Simulation summary

crystal  space group  system  method  remark  energy of formation [eV]
Mo8 Nb1 Si6 V1  C2  neutral Nb on the Mo site, 32-atom cell, μ_i = μ_i(pure element)  TM  doubtful: it includes the strain energy of another functional's geometry  -0.47